First-principles data

At the r2SCAN meta-GGA level, an O atom (bonded to 2 In and 1 Zn; 3.02 Å from the defect) at an O vacancy holding one H (charge -1; as H on metal; the missing O was bonded to 1 In and 2 Ga; nearest metals Ga at 1.9 Å, In at 2.0 Å, Ga at 2.5 Å, Zn at 2.7 Å and In at 3.1 Å) in a-InGaZnO (In:Ga:Zn = 1:2:1) (remark: not checked against measurements; a learned potential made the glass; metals trap two of the electrons, and in HSE06 such forms are almost never as stable as charge +1; includes a lasting rearrangement of the glass; without the cell's charged background, about 0.2 eV higher per unit of positive charge; with the core hole its sign may differ) shows an O 1s binding energy shift in the initial-state approximation, relative to the O mean in the pristine film of -0.41 eV and an initial-state chemical shift of the O 1s XPS binding energy from the same atom's defect-free value of 0.01 eV.
According to r2SCAN ΔSCF on r2SCAN+rVV10 geometries, an N atom (in C3CoNO4; bonded to O and Co, and to Ir of the surface) of reacted Co(CO)3(NO) (split into C2CoNO3 (on Ir) and CO (on Ir and O)) on Ir(111) with one fcc-bound O atom per four top-layer Ir atoms (2×2 periodicity) (adsorbed at a surface density of 0.98 × 10¹⁴ per cm²) (remark: not checked against measurements; other products may be lower) has a N 1s CLS with the bare substrate's work function added, vs. gaseous Co(CO)<sub>3</sub>(NO) (N site bonded to O and Co) of -2.78 eV, an initial-state part of the N 1s shift (relative to N bonded to O and Co in gaseous Co(CO)3(NO), after adding the adsorbate-free surface's work function) of 0.24 eV and a final-state (screening) part of the N 1s shift (relative to N bonded to O and Co in gaseous Co(CO)3(NO), after adding the adsorbate-free surface's work function) of -3.02 eV.
At the r2SCAN molecular dynamics level, one impact of a neutral 35 eV Ar atom on initially bare Si(100), with buckled dimers (p(2×2)), after adding 13.5 F per nm² (incident along the normal, on a line that passes 0.72 Å from F 1.0 Å above the top and 1.81 Å from Si 0.2 Å below the top, slab at 0 K, depths below the host's highest atom, negative above it) (remark: one trajectory, not a mean) shows a shortest projectile–atom distance in the 1 fs snapshot of 3.25 angstrom, a shortest projectile–atom distance in the 6 fs snapshot of 2.62 angstrom, a shortest projectile–atom distance in the 11 fs snapshot of 2.02 angstrom, a shortest projectile–atom distance in the 16.4 fs snapshot of 1.55 angstrom, a shortest projectile–atom distance in the 18.8 fs snapshot of 1.49 angstrom and a shortest projectile–atom distance in the 23.3 fs snapshot of 1.65 angstrom.
At the HSE06 hybrid DFT level, a sodium-for-aluminum substitution in α-Al<sub>2</sub>O<sub>3</sub> (charge +1, spin 3/2, about C3 symmetry, nucleus: Al with 6 O at 1.81 to 2.03 Å, 1.88 Å from the atom with the most spin, mean of 3 alike) (remark: the ground state is unsure) shows a ²⁷Al quadrupolar coupling constant of -5.10 MHz, an EFG asymmetry parameter η of 0.78, a ∫(ρ↑ − ρ↓) dV over the atom's Voronoi cell of -0.007 electrons, an atomic s spin population ρ<sub>s</sub> (PAW sphere) of -0.003 electrons, an integrated p spin density inside the atomic PAW sphere of -0.004 electrons and a N<sub>d</sub>↑ − N<sub>d</sub>↓ in the atom's PAW sphere of -0.001 electrons.
At the HSE06 hybrid DFT level, an O vacancy near the interface of SiO2 on the polar faces of Al0.25Ga0.75N (2.6 Å into the amorphous SiO2 from interface 1, the metal face, (0001), of Al0.25Ga0.75N against SiO2, at a site bonded to 2 Si) (remark: one site in one model; this method missed its lab check) shows a +2/0 CTL relative to the Al<sub>0.25</sub>Ga<sub>0.75</sub>N VBM of 1.36 eV, a thermodynamic transition level (+2/0), energy below the conduction band edge of Al<sub>0.25</sub>Ga<sub>0.75</sub>N of 2.36 eV, an E(+2/0) − E<sub>V</sub>, with E<sub>V</sub> of amorphous SiO<sub>2</sub> of 2.36 eV and a CTL (+2/0) depth below the a-SiO<sub>2</sub> CBM of 5.11 eV.
According to r2SCAN on HSE06 geometries, a substitutional boron impurity paired with a substitutional magnesium impurity in cubic diamond (C) (charge +1, spin 1, about C3v symmetry, nucleus: Mg with 1 B at 1.87 Å and 11 C at 1.92 to 2.57 Å, part of the defect, 1.92 Å from the atom with the most spin) (remark: the isotropic part lacks core polarization) has an A<sub>iso</sub>(²⁵Mg) of 13.9 MHz and a b(²⁵Mg) = (A∥ − a)/2 of 2.26 MHz.
According to DFT-LDA, polar orthorhombic (Pca21) Hf0.5Zr0.5O2 with La on 6.25% of the cation sites and W on 3.12% of the cation sites (stress-free, one quasi-random Zr15Hf14La2WO64 cell, uniform polarization reversal with oxygen crossing the cation planes, through Pbcm) (remark: not checked against measurements) has a polarisation switching barrier of 137.8 meV per formula unit, an energy difference between the reversed and initial states at fixed dopant positions of 2.8 meV per formula unit and a P<sub>s</sub> = ΔP/2 along the c axis of 67.4 μC/cm².
According to r2SCAN+rVV10//rev-vdW-DF2, the reaction Al(N(CH3)2)Cl* → Al(N(CH3)2)* + Cl* on Al/Cu-terminated θ-CuAl2(101) (remark: this method puts whole depositions too far uphill) has a Δ<sub>r</sub>E for separately adsorbed species of 0.12 eV.